Simulation summary

Within r2SCAN+rVV10, S27 Sb17 [P1, no. 1] is found to have a B of 28.8 GPa.

Within r2SCAN, Ga1 H1 K1 P1 [P3m1, no. 156] is found to have a B of 36.3 GPa.

Within r2SCAN, LaTi4S8 [R-3m] is found to have a B of 58.6 GPa.

Ba₂Ir₃O₉ (barium iridium oxide) [I23, no. 197] was studied in r2SCAN, where its B equals 87.2 GPa.

SrRhPdSb₂ (strontium rhodium palladium antimonide) [P4/nmm, no. 129] was studied in r2SCAN, where its B equals 89.6 GPa.

Within r2SCAN, tungstic oxide [P-42₁m, no. 113] is found to have a B of 161 GPa. Measurements on WO3 (P21/c) find a bulk modulus of 27 GPa.

Within r2SCAN, HoCuW₂O₈ (holmium copper tungsten oxide) [P2/c, no. 13] is found to have a B of 86.8 GPa.

Sm₂Rh₃Ge₅ (samarium rhodium germanide) [Ibam, no. 72] was studied in r2SCAN, where its B equals 132 GPa.

Within r2SCAN, O8 P2 Sn1 Sr1 Zn1 [P-1, no. 2] is found to have a B of 37.9 GPa.

Ba₈Rh₃Se (barium rhodium selenide) [R-3m, no. 166] was studied in r2SCAN+rVV10, where its B equals 11.2 GPa.

Within r2SCAN, lead tetragermanate [P321, no. 150] is found to have a B of 102 GPa.

gallium metaphosphate [P2₁/c, no. 14] was studied in r2SCAN, where its B equals 56.0 GPa.

SnV₂O₇ (tin vanadium oxide) [Pa-3, no. 205] was studied in r2SCAN, where its B equals 67.1 GPa.

Within r2SCAN, Sc4MgAgIn2 [R-3m] is found to have a B of 72.4 GPa.

La12MgSi5 [Immm] was studied in r2SCAN, where its B equals 39.3 GPa.

Within r2SCAN+rVV10, Ag1 Al1 Ge1 Se4 [I-4, no. 82] is found to have a B of 37.0 GPa.

Ag2 Cd1 Ge1 Se1 Te3 [Cm, no. 8] was studied in r2SCAN+rVV10, where its B equals 44.4 GPa.

Ag1 F1 O2 Te1 [P2₁/m, no. 11] was studied in r2SCAN+rVV10, where its B equals 38.9 GPa.

the Zr-Au-In compound Zr₃Au₂In [P4/mmm, no. 123] was studied in r2SCAN, where its B equals 115 GPa.

Mg₂CdBr₆·12H₂O [R-3, no. 148] was studied in r2SCAN+rVV10, where its B equals 11.4 GPa.

Within r2SCAN, the Sc-Mg-Zr compound Sc₆MgZr [P4/mmm, no. 123] is found to have a B of 53.2 GPa.

TaVSb4 [Cm] was studied in r2SCAN, where its B equals 89.8 GPa.

the Ti-Co-Pt compound Ti₃CoPt₂ [P4/mmm, no. 123] was studied in r2SCAN, where its B equals 153 GPa.

Within r2SCAN, hexagonal perovskite Ba₅Nb₄O₁₅ is found to have a B of 121 GPa.

Within r2SCAN, B-type aluminium metaphosphate is found to have a B of 61.4 GPa.

Within r2SCAN, Ti4AuSbN2 [P-6m2] is found to have a B of 163 GPa.

Within r2SCAN, Ca1 Co2 N1 Si2 [I4/mmm, no. 139] is found to have a B of 150 GPa.

Ba₂Ge (barium germanide) [Pnma, no. 62] was studied in r2SCAN, where its B equals 23.4 GPa.

CuGaZrSe₃ (copper gallium zirconium selenide) [Cmcm, no. 63] was studied in r2SCAN, where its B equals 38.5 GPa.

the Sc-Ru-Pd-Sn compound ScRuPdSn [F-43m, no. 216] was studied in r2SCAN, where its B equals 159 GPa.

Ba2CuSnS5 [Cmc21] was studied in r2SCAN+rVV10, where its B equals 35.7 GPa.

Cu1 La1 O8 S2 [P-3m1, no. 164] was studied in r2SCAN, where its B equals 72.5 GPa.